Calculated properties

## Mo2 O8 Sc1 Tl1 (No. 164), holes
HSE06+SOC results
Seebeck coefficient at 900 K and a carrier concentration of 1e+18 cm⁻³: 776 μV/K
Seebeck coefficient at 900 K and a carrier concentration of 1e+19 cm⁻³: 578 μV/K
Seebeck coefficient at 900 K and a carrier concentration of 1e+20 cm⁻³: 380 μV/K
Seebeck coefficient at 900 K and a carrier concentration of 1e+21 cm⁻³: 182 μV/K

## Al1 La1 O6 Te1 (No. 163), holes
HSE06+SOC results
Seebeck coefficient at 900 K and a carrier concentration of 1e+18 cm⁻³: 869 μV/K
Seebeck coefficient at 900 K and a carrier concentration of 1e+19 cm⁻³: 671 μV/K
Seebeck coefficient at 900 K and a carrier concentration of 1e+20 cm⁻³: 473 μV/K
Seebeck coefficient at 900 K and a carrier concentration of 1e+21 cm⁻³: 275 μV/K

## 51R-SiC, electrons
HSE06+SOC results
Seebeck coefficient at 900 K and a carrier concentration of 1e+18 cm⁻³: -574 μV/K
Seebeck coefficient at 900 K and a carrier concentration of 1e+19 cm⁻³: -376 μV/K
Seebeck coefficient at 900 K and a carrier concentration of 1e+20 cm⁻³: -190 μV/K
Seebeck coefficient at 900 K and a carrier concentration of 1e+21 cm⁻³: -107 μV/K

## Al1 C3 Y3 (No. 51), electrons
r²SCAN+SOC results
remark: The undoped crystal's own electrons and holes change the coefficient by 10 μV/K or more up to 10²¹ per cm³ at 300 K, up to 10²¹ at 600 K and up to 10²¹ at 900 K, and the second set's often at heavier doping and lower temperature too. Those values, of which some even have their sign reversed, hang on the overlap, and on giving electrons and holes the same relaxation time. r2SCAN can close a real gap. HSE06 gives these bands no gap
Seebeck coefficient at 900 K and a carrier concentration of 1e+20 cm⁻³: -2 μV/K
Seebeck coefficient at 900 K and a carrier concentration of 1e+21 cm⁻³: 2 μV/K